First-principles data

| Formula | Case | Theory | Remark | Result |
|---|---|---|---|---|
| Ir(CH2CHCHCH2)Cp adsorbed on Ir(100) | - | rev-vdW-DF2 | this method missed its lab check | formation energy (against Ir(CH2CHCHCH2)Cp(g)) -1.49 eV; E_form (ref. Ir(s), CH4(g), H2(g)) 9.91 eV |
| AlH(CH3) adsorbed on Al-terminated γ-TiAl(110) precovered with 3.7 CH3CH(CH3)O per nm² | 1.37 nm² cell | RPBE//rev-vdW-DF2 | the same calculation in rev-vdW-DF2 missed its lab check on clean surfaces; the layer rearranges into a higher form than its reference, and a lower one may exist; the search may have missed a lower arrangement of the layer | formation energy relative to Al(s) and CH4(g) 0.01 eV; weakening of adsorption relative to the clean surface (positive if weaker) -0.01 eV |
| adsorbed CH3CH on Al-terminated Ni2Al3(10-11) | - | r2SCAN+rVV10//rev-vdW-DF2 | the same calculation in rev-vdW-DF2 missed its lab check | E_f (vs. CH4(g), H2(g)) 1.09 eV |
| NH2NH adsorbed on ethylbenzene-precovered Ru(10-15) (1.8 PhEt/nm²) | 1.69 nm² cell, PhEt: ethylbenzene | rev-vdW-DF2 | this method missed its lab check on clean surfaces | E_f (vs. NH3(g), H2(g)) 0.30 eV |
| interstitial oxygen in amorphous indium zinc oxide (In:Zn = 1:5) | at a site where it rests at charge 0 as a peroxide ion, with O bonded to In at 2.16 Å, In at 2.21 Å, and O bonded to Zn at 1.97 Å, Zn at 2.00 Å, Fermi level at the conduction band minimum, against ½O2 | DFT-r2SCAN | a learned potential made the glass; not checked against measurements, and a related check on crystals missed; a single hole may be bound too weakly; one site in one model; includes a lasting rearrangement of the glass; a lower form of another sort isn't counted | ΔEf (charge -1) -0.15 eV |
| atomic H adsorbed on Al-terminated θ-CuAl2(001) precovered with 13.7 H per nm² | 1.83 nm² cell | RPBE//rev-vdW-DF2 | the same calculation in rev-vdW-DF2 missed its lab check on clean surfaces; the surface itself rearranges; may include a further rebuilding of the surface | E_f [reference species: H2(g)] 0.04 eV |
| atomic O adsorbed on Al/Rh-terminated RhAl(110) precovered with 6.9 Al(CH3) per nm² | 1.01 nm² cell | r2SCAN+rVV10//rev-vdW-DF2 | the same calculation in rev-vdW-DF2 missed its lab check on clean surfaces; an adsorbed state may be short-lived | E_f (vs. H2O(g), H2(g)) 0.72 eV; weakening of adsorption relative to the clean surface (positive if weaker) 1.31 eV |
| interstitial H near the interface of Si3N4 on the polar faces of Al0.25Ga0.75N | 0.1 Å into the amorphous Si3N4 from interface 2, the N face, (000-1), of Al0.25Ga0.75N against Si3N4, bonded to 1 N at charge +1, bonded to 1 Si at charge -1, Fermi level at the VBM of Al0.25Ga0.75N, against H2 molecules | DFT-r2SCAN | one site in one model; includes a wider rearrangement of the stack; its depth differs with its charge; not checked against measurements | ΔEf, charge state -1 3.19 eV |
| adsorbed Ru(C2H5)F4 on Al/Ru-terminated RuAl(110) | - | rev-vdW-DF2 | this method missed its lab check; some starts fell apart, so it may be short-lived | formation energy ΔEf with respect to solid ruthenium and gaseous CH4, HF and H2 0.03 eV |
| NH2 adsorbed on Rh(111) precovered with 2.5 Me-amd per nm² | 1.57 nm² cell, Me-amd: N,N'-dimethylacetamidinate | rev-vdW-DF2 | this method missed its lab check on clean surfaces | E_f (vs. NH3(g), H2(g)) -0.34 eV |
| Ga_As near the Al2O3/In0.5Ga0.5As(001) heterointerface on the cation-terminated face | 0.7 Å into the In0.5Ga0.5As from interface 2, the lower cation-terminated (001) face of In0.5Ga0.5As against Al2O3, at a site bonded to 2 Ga + 2 In, Fermi level at the VBM of In0.5Ga0.5As, against α-Ga and grey As | HISS | one site in one model; includes a wider rearrangement of the stack; the defect moves or rebonds away from this site; not converged with the cell's size; a hybrid's energy for a metal is a doubtful reference; not checked against measurements | ΔEf, charge state +2 0.10 eV; ΔEf, charge state +1 0.93 eV |
| near-interface oxygen vacancy in a-HfO2/a-In2O3 | 0.6 Å into the amorphous In2O3 from interface 1, at a site bonded to 1 Hf + 2 In, Fermi level at the VBM of amorphous In2O3, against O2 molecules | HISS | one site in one model; a lower state of another sort isn't counted; a lower structure may be missing; not checked against measurements | ΔEf, charge state +2 -2.56 eV |
| H/NbSi2(10-12) (adatom, Si-terminated surface, preadsorbed Cl at 9.1 nm⁻²) | 1.53 nm² cell | optB88-vdW//rev-vdW-DF2 | the same calculation in rev-vdW-DF2 missed its lab check on clean surfaces; the surface itself rearranges; the layer rearranges into a lower form than its reference; the layer has a lower arrangement that the search missed; the search may have missed a lower arrangement of the layer; may include a further rebuilding of the surface | E_f [reference species: H2(g)] -0.17 eV; weakening of adsorption relative to the clean surface (positive if weaker) 0.25 eV |
| SiIN(CH3)2 adsorbed on tetragonal MoSi2(110) with mixed Mo/Si termination | - | rev-vdW-DF2 | this method missed its lab check; an adsorbate has partly split; some starts fell apart, so it may be short-lived | formation energy referenced to gas-phase CH4, NH3, SiH4, HI and H2 -1.19 eV |
| an O vacancy near the interface of SiO2 on the polar faces of Al0.25Ga0.75N | 5.6 Å into the amorphous SiO2 from interface 1, the metal face, (0001), of Al0.25Ga0.75N against SiO2, at a site bonded to 2 Si, Fermi level at the VBM of Al0.25Ga0.75N, against O2 molecules | DFT-r2SCAN | one site in one model; not converged with the cell's size; not checked against measurements | ΔEf, charge state +2 1.96 eV; ΔEf, charge state +1 4.13 eV |
| a Si vacancy near the interface of ZrO2/SiO2 on Si(001) | 1.7 Å into the Si from interface 1, the upper (001) face of Si against SiO2, at a site bonded to 4 Si, Fermi level at the VBM of Si, against Si | DFT-HSE06 | one site in one model; the defect moves or rebonds away from this site; not checked against measurements | ΔEf, charge state +2 3.17 eV |
| adsorbed N atom on (CH3)3CN-precovered Mo(110), (CH3)3CN precoverage 2.9 × 10¹⁴ cm⁻² | 1.75 nm² cell | rev-vdW-DF2 | this method missed its lab check on clean surfaces | E_f (vs. NH3(g), H2(g)) -1.03 eV |
| cyclo[CH(SiI)CHCHCHCH] adsorbed on Si-terminated HfSi(210) (axes b < c < a) | - | optB88-vdW//rev-vdW-DF2 | the same calculation in rev-vdW-DF2 missed its lab check; some starts fell apart, so it may be short-lived | E_form using HI, SiH4, CH4 and H2 gases as references 3.14 eV |
| O_i near SiO2/4H-SiC on the polar (0001) and (0001̄) faces (model 3) | 0.1 Å into the 4H-SiC from interface 1, the Si face, (0001), of 4H-SiC against SiO2, bonded to 1 C + 1 Si at charge 0, Fermi level at the VBM of 4H-SiC, against O2 molecules | HISS | one site in one model; not checked against measurements | ΔEf, charge state 0 -1.10 eV |
| Zr(C2H4)Cl3 at Al-terminated ZrAl3(110) (D0₂₃ phase) | - | r2SCAN+rVV10//rev-vdW-DF2 | the same calculation in rev-vdW-DF2 missed its lab check | formation energy ΔEf with respect to solid zirconium and gaseous CH4, HCl and H2 -5.14 eV |
| interstitial hydrogen near the interface between HfSiO4 and Si(001) | 0.1 Å into the Si from interface 2, the lower (001) face of Si against HfSiO4, bonded to 1 O at charge +1, bonded to 1 Si at charge -1, Fermi level at the VBM of Si, against H2 molecules | HISS | one site in one model; not checked against measurements | ΔEf, charge state +1 0.20 eV |
| CH3CH2CH adsorbed on Si-terminated Mo5Si3(110) | - | RPBE//rev-vdW-DF2 | the same calculation in rev-vdW-DF2 missed its lab check | E_f (vs. CH4(g), H2(g)) 2.53 eV |
| chlorine interstitial (Cl_i) in a-In-Ga-Zn-O with In:Ga:Zn = 5:1:3 | at a site where it rests at charge -1 as a chloride ion, with Cl bonded to Zn at 2.32 Å, In at 2.64 Å, Zn at 2.69 Å, Zn at 2.76 Å, Fermi level at the conduction band minimum, against ½Cl2 | DFT-r2SCAN | a learned potential made the glass; not checked against measurements; one site in one model; includes a lasting rearrangement of the glass | ΔEf (charge -1) -1.19 eV |
| near-interface oxygen vacancy in a-HfO2/a-Al2O3 | 5.5 Å into the amorphous HfO2 from interface 1, at a site bonded to 3 Hf, Fermi level at the VBM of amorphous HfO2, against O2 molecules | HISS | one site in one model; not converged with the cell's size; a lower structure may be missing; not checked against measurements | ΔEf, charge state +2 -3.35 eV |